Computed values

Calculations on MoPdAg₂ (space group No. 11) with r2SCAN yield an E_form of -0.01 eV per atom.

Calculations on Mn₃Al₅(1 1 6) (space group No. 139) with r2SCAN yield a specific surface energy of 1.49 J m⁻².

Calculations on LiZr2Co4Pd2In3 (space group Immm) with r2SCAN yield a magnetic moment per atom of 0.00 μB per atom.

Calculations on TiFe₃C (space group No. 221) with PBEsol yield a D_calc of 7.45 g/cm³, an E_hull (compound itself excluded from the hull) of 43 meV/atom and a density of states at the Fermi level of 0.48 per eV per atom.

With r2SCAN, we obtain for SrGa₂Sn₃ (space group No. 179) a magnetic moment per atom of 0.00 μB per atom.

Calculations on lanthanum tritelluride (space group No. 63) (spin-restricted) with r²SCAN+rVV10 yield an average volume per atom of 32.3 Å³ per atom.

With r²SCAN+rVV10, we obtain for RbCl (space group Pm-3m) a theoretical E_gap of 5.86 eV. When RbCl (rocksalt, Fm-3m) is measured, the band gap is 8.2 eV (80 K, direct, Γ15(3/2)-Γ1 interband threshold, optical absorption).

Calculations on ScGe3N5 (space group P63/m) with r2SCAN yield a magnetic moment per atom of 0.00 μB per atom.